Computed values

- beta-silicon nitride, substitutional Bi on the Si site (Bi<sub>Si</sub>), spin magnetic moments of 1 and 0 μB in charge states -2 and -3, respectively: DD-r2SCAN (remark: it has rearranged away from the named sites; such values missed their lab check) E<sub>em</sub> for electron capture at q = -2 (vertical, if radiative) 0.18 eV, vertical excitation energy from the defect level to the CBM, initial charge state -3 2.63 eV, vertical photoluminescence energy for hole capture at charge -3 4.32 eV, vertical optical ionization energy, hole to the valence band, initial charge state -2 6.77 eV
- monoclinic HfO2 in P21/c, interstitial Li, net spin 0 μB at charge +1 and 1 μB at charge 0: r2SCAN (remark: one charge is never the lowest (negative U); the host also self-traps holes; such energies were too low in their lab check) vertical photoluminescence energy for hole capture at charge 0 3.74 eV
- 4H-silicon carbide, N interstitial defect (N<sub>i</sub>), spin magnetic moments of 1 and 0 μB in charge states +2 and +1, respectively: HSE06 (remark: such energies were too low in their lab check) E<sub>em</sub> for electron capture at q = +2 (vertical, if radiative) 2.48 eV, vertical optical ionization energy, hole to the valence band, initial charge state +2 0.66 eV
- quartz (silicon dioxide) in P3<sub>2</sub>21, substitutional P on the O site (P<sub>O</sub>), net spin moment: 1 μB for charge +2, 2 μB for charge +1, metastable defect configuration for charge +1: HISS (remark: it has rearranged away from the named sites; such values missed their lab check) E<sub>em</sub> for electron capture at q = +2 (vertical, if radiative) 2.51 eV, vertical excitation energy from the defect level to the CBM, initial charge state +1 7.95 eV, vertical photoluminescence energy for hole capture at charge +1 1.03 eV, vertical optical ionization energy, hole to the valence band, initial charge state +2 6.47 eV
- hexagonal gallium(III) nitride, substitutional Sb on the N site (Sb<sub>N</sub>), spin magnetic moments of 1 and 0 μB in charge states +1 and 0, respectively: r2SCAN (remark: such energies were too low in their lab check) E<sub>em</sub> for electron capture at q = +1 (vertical, if radiative) 1.36 eV, vertical excitation energy from the defect level to the CBM, initial charge state 0 2.20 eV, vertical photoluminescence energy for hole capture at charge 0 0.16 eV, vertical optical ionization energy, hole to the valence band, initial charge state +1 1.00 eV
- C in Fd-3m, Fe on C's site, net spin 1 μB at charge +1 and 0 μB at charge 0: HISS (remark: such values missed their lab check) E<sub>em</sub> for electron capture at q = +1 (vertical, if radiative) 5.32 eV, vertical excitation energy from the defect level to the CBM, initial charge state 0 5.45 eV, vertical photoluminescence energy for hole capture at charge 0 0.57 eV, vertical optical ionization energy, hole to the valence band, initial charge state +1 0.70 eV
- zinc blende Si<sub>0.5</sub>Ge<sub>0.5</sub>, substitutional Fe on the Si site (Fe<sub>Si</sub>), alloy with ordered site occupancy, spin-only moment 4 μ_B at charge state 0, 5 μ_B at charge state -1: HSE06 (remark: the spin is unsure; such energies were too low in their lab check) E<sub>em</sub> for electron capture at q = 0 (vertical, if radiative) 0.85 eV, vertical excitation energy from the defect level to the CBM, initial charge state -1 0.94 eV, vertical photoluminescence energy for hole capture at charge -1 0.16 eV, vertical optical ionization energy, hole to the valence band, initial charge state 0 0.25 eV
- diamond cubic silicon, Nb interstitial defect (Nb<sub>i</sub>), spin magnetic moments of 2 and 1 μB in charge states +1 and 0, respectively: HSE06 (remark: such energies were too low in their lab check) E<sub>em</sub> for electron capture at q = +1 (vertical, if radiative) 0.47 eV, vertical excitation energy from the defect level to the CBM, initial charge state 0 0.63 eV, vertical photoluminescence energy for hole capture at charge 0 0.51 eV, vertical optical ionization energy, hole to the valence band, initial charge state +1 0.67 eV
- corundum (aluminium oxide), substitutional Os on the Al site (Os<sub>Al</sub>), spin magnetic moments of 2 and 1 μB in charge states +1 and 0, respectively: r2SCAN (remark: such energies were too low in their lab check) E<sub>em</sub> for electron capture at q = +1 (vertical, if radiative) 3.28 eV, vertical excitation energy from the defect level to the CBM, initial charge state 0 5.30 eV, vertical photoluminescence energy for hole capture at charge 0 1.85 eV, vertical optical ionization energy, hole to the valence band, initial charge state +1 3.87 eV
- hexagonal La2O3 in P-3m1, vacancy of O, on the O site with 6 La neighbours at a mean 2.73 Å, net spin 1 μB at charge +1 and 0 μB at charge 0: DD-r2SCAN (remark: the host also self-traps holes; such values missed their lab check) vertical photoluminescence energy for hole capture at charge 0 3.99 eV, vertical optical ionization energy, hole to the valence band, initial charge state +1 5.31 eV
- β-gallia, substitutional Mn on the Ga site (Mn<sub>Ga</sub>), Ga site with O coordination number 6 and average bond distance 2.00 Å, supercell moment 3 μB for charge +1, 4 μB for charge 0: DD-r2SCAN (remark: the host also self-traps holes; such values missed their lab check) vertical photoluminescence energy for hole capture at charge 0 1.21 eV, vertical optical ionization energy, hole to the valence band, initial charge state +1 3.90 eV
- ordered Hf<sub>0.5</sub>Zr<sub>0.5</sub>O<sub>2</sub> in Pc, substitutional Ga on the Hf site (Ga<sub>Hf</sub>), spin magnetic moments of 0 and 1 μB in charge states -1 and -2, respectively: HISS (remark: one charge is never the lowest (negative U); the host also self-traps holes; such values missed their lab check) vertical photoluminescence energy for hole capture at charge -2 4.60 eV
- InGaZnO4 in P2/m, vacancy of O next to a vacancy of Zn, with its cations ordered, on the O site with 2 Ga + 2 Zn neighbours at a mean 1.99 Å, net spin 0 μB at charge +2 and 1 μB at charge +1, in a metastable form at charge +2: HISS (remark: may be a broken-symmetry spin state; one charge is never the lowest (negative U); such values missed their lab check) E<sub>em</sub> for electron capture at q = +2 (vertical, if radiative) 1.82 eV, vertical optical ionization energy, hole to the valence band, initial charge state +2 2.23 eV
- monoclinic ZrO2 in P21/c, Re on Zr's site, net spin 0 μB at charge +3 and 1 μB at charge +2: HISS (remark: such values missed their lab check) E<sub>em</sub> for electron capture at q = +3 (vertical, if radiative) 3.46 eV, vertical excitation energy from the defect level to the CBM, initial charge state +2 5.44 eV
- w-aluminum nitride, H interstitial defect (H<sub>i</sub>), spin magnetic moments of 1 and 0 μB in charge states 0 and -1, respectively: r2SCAN (remark: one charge is never the lowest (negative U); such energies were too low in their lab check) E<sub>em</sub> for electron capture at q = 0 (vertical, if radiative) 1.72 eV, vertical excitation energy from the defect level to the CBM, initial charge state -1 4.10 eV, vertical photoluminescence energy for hole capture at charge -1 0.80 eV, vertical optical ionization energy, hole to the valence band, initial charge state 0 3.19 eV